Ga3AlP4 [P-43m], Mn on Ga's site, an ordered alloy by r²SCAN -> distance between Mn and its nearest neighbor P in the +1 charge state 2.31 Å, off-centre displacement of the Mn atom at charge +1 0.05 Å, distance between Mn and its nearest neighbor P in the 0 charge state 2.36 Å, off-centre displacement of the Mn atom at charge 0 0.00 Å, distance between Mn and its nearest neighbor P in the -1 charge state 2.40 Å, off-centre displacement of the Mn atom at charge -1 0.01 Å